When TaIrSb (space group F-43m) is calculated with DFT-PBE, the crystal density is 13.43 g/cc, the energy relative to competing phases is 259 meV/atom, the cohesive energy of the solid is 6.24 eV per atom and the N(E<sub>F</sub>) is 1.69 per eV per atom.
When Fr2NaLuCl6 (space group Fm-3m) is calculated with r²SCAN+rVV10, the volume per atom is 29.9 A^3/atom.
When BGGSe (space group P1) is calculated with r²SCAN+rVV10, the crystal density is 5.15 g/cc, the energy relative to competing phases is -6 meV/atom and the cohesive energy of the solid is 3.84 eV per atom. In the lab, BaGa2GeSe6 (trigonal, R3) shows a density of 5.201 g/cm³ (calculated from lattice parameters, X-ray).
When CuMn(PO4)2 (space group P-1) is calculated with DFT (r2SCAN), the volume per atom is 10.8 A^3/atom.
We ran DFT-PBE on Ba<sub>2</sub>NdBiO<sub>6</sub> (space group Fm-3m) (remark: 4f moments left out) and found that its magnetic moment per atom is 0.00 μ_B/atom.
We ran r²SCAN+rVV10 on stannous chloride (space group R-3) and found that its E<sub>f</sub> is -1.16 eV per atom. When SnCl2 (Pnma) is measured, the formation enthalpy is -81.1 kcal/mol (291 K).
We ran r²SCAN+U on Fe<sub>4</sub>CrO<sub>8</sub> (space group C2/m) and found that its volume per atom is 10.9 A^3/atom.
We ran r²SCAN+rVV10 on Cs<sub>2</sub>AcTe<sub>2</sub> (space group R-3m) and found that its E<sub>f</sub> is -1.41 eV per atom.
When K<sub>2</sub>H<sub>2</sub>S<sub>3</sub>O<sub>11</sub> (space group C2) is calculated with hybrid DFT (HSE06), the theoretical band gap is 7.37 eV.
When LiYPtPb (space group F-43m) is calculated with DFT-PBE, the magnetic moment per atom is 0.00 μ_B/atom.
We ran DFT (r2SCAN) on NaRhTl2 (space group Cmcm) and found that its volume per atom is 22.8 A^3/atom.
When TiPO<sub>3</sub>F<sub>3</sub> (space group P2<sub>1</sub>/c) is calculated with r²SCAN+rVV10, the bulk modulus is 23 GPa.
We ran r²SCAN+rVV10 on Ta<sub>2</sub>WCTe<sub>2</sub> (space group P3m1) and found that its volume per atom is 19.2 A^3/atom.
We ran DFT (r2SCAN) on NaTcO3 (space group Pnma) and found that its maximum on-site magnetic moment is 0.74 μB, its magnetization is 0.00 T, its Fermi-level spin polarization magnitude is 0.0 % and its energy advantage of parallel spin alignment over the best alternative arrangement is -53 meV per magnetic atom.
When NiVO(PO4) (space group C2/c) is calculated with r²SCAN+U, the crystal density is 4.20 g/cc and the energy relative to competing phases is -20 meV/atom.
We ran DFT (r2SCAN) on NaTlF<sub>2</sub> (space group Pbcm) and found that its volume per atom is 17.6 A^3/atom.